DFT results

Calculations on Pb4ZrTi3O12 (I4mm) with r²SCAN yield a strain at the best match to Si(001) that keeps its symmetry of 2.1 %, a strain at the best simple match to Si(001) that keeps its symmetry of 2.1 % and a strain at the best simple match to Si(001) of 2.1 %.

With r²SCAN, we obtain for Be2Ga5Si2BAs10 (I-4) a strain at the best match to Si(001) that keeps its symmetry of 0.0 %, a smallest cell that fits Si(001) within 2% of 30 Å², a strain at the best simple match to Si(001) that keeps its symmetry of 0.0 % and a strain at the best simple match to Si(001) of 0.0 %.

Calculations on cubic SrBa3O4 (Pm-3m, cubic) with r²SCAN yield a strain at the best match to Si(001) that keeps its symmetry of 0.3 %, a smallest cell that fits Si(001) within 2% of 30 Å², a strain at the best simple match to Si(001) that keeps its symmetry of 0.3 % and a strain at the best simple match to Si(001) of 0.3 %.

With r²SCAN, we obtain for tetragonal SrLiNaSiO4 (I-4, tetragonal) a strain at the best match to Si(001) that keeps its symmetry of 1.8 %, a smallest cell that fits Si(001) within 2% of 30 Å², a strain at the best simple match to Si(001) that keeps its symmetry of 1.8 % and a strain at the best simple match to Si(001) of 1.8 %.

Calculations on tetragonal ZnBe3Ge4As8 (P-4, tetragonal) with r²SCAN yield a strain at the best match to Si(001) that keeps its symmetry of 0.4 %, a smallest cell that fits Si(001) within 2% of 30 Å², a strain at the best simple match to Si(001) that keeps its symmetry of 0.4 % and a strain at the best simple match to Si(001) of 0.4 %.